DFT results

HSE06 ΔSCF on r2SCAN+rVV10 geometries predicts that a surface O atom (bonded to H and Si, and to Mo of the adsorbate; donating an H bond to O; 0.3 Å below the adsorbate-free surface's top heavy atom) beside the adsorbed product of the step Mo(CO)6 → Mo(CO)5* + CO on (101) surface of α-cristobalite SiO2 with a single-silanol density of 4.9 nm⁻² (adsorbate coverage of 0.61 per nm²) (remark: its lab check passed, but had no case like this; the product may have lower forms) has a core-level O 1s binding energy (from the vacuum level of the adsorbate-free surface, calibrated to one measured line) of 538.84 eV and a core-level O 1s binding-energy shift (relative to the substrate's own line) of 0.88 eV.
LAK ΔSCF on r2SCAN geometries predicts that an O atom (bonded to 3 Hf at 2.06 to 2.15 Å; 3.6 Å from the defect's centre; 4.5 Å into the amorphous HfO2 from the electrode's outer plane) at Ti on Hf's site (2.1 Å into the amorphous HfO2 from the electrode's outer plane) in a stack of amorphous HfO2 and amorphous SiO2 between TiN(001) electrodes with 1.7 more O per nm² (remark: atoms' shifts narrowly missed their lab check; one small model of the interface; includes a wider rearrangement of the stack; the oxide's binding energies are probably too high) has a core-level O 1s binding energy (from the Fermi level, calibrated to one measured line) of 531.22 eV.
RPBE ΔSCF on r2SCAN+rVV10 geometries gives an O atom (bonded to Ru; one of 4 alike) of gaseous ruthenium tetroxide (RuO4) (molecule in isolation) (remark: its lab check passed, but lacked some of these elements) a core-level O 1s binding energy (from the vacuum level, calibrated to one measured line) of 539.15 eV and a core-level O 1s binding-energy shift (relative to O bonded to 2 H in gaseous H2O) of -0.75 eV.
r2SCAN ΔSCF on r2SCAN+rVV10 geometries gives an O atom (in ClMoO2; bonded to Mo, and to Hf of the surface; O-Mo 1.76 Å, O-surface Hf 2.29 Å) of the adsorbed product of the step MoO2Cl2 → MoO2Cl* + Cl* on pristine (-111) facet of m-HfO2 (adsorbate coverage of 0.76 per nm²) (remark: its lab check passed, but had no case like this; the product may have lower forms) a core-level O 1s binding energy (from the vacuum level of the adsorbate-free surface, calibrated to one measured line) of 536.54 eV, a core-level O 1s binding-energy shift (relative to the substrate's own line) of 1.05 eV, an initial-state part of the O 1s shift (relative to the substrate's own line) of 1.37 eV and a final-state (screening) part of the O 1s shift (relative to the substrate's own line) of -0.32 eV.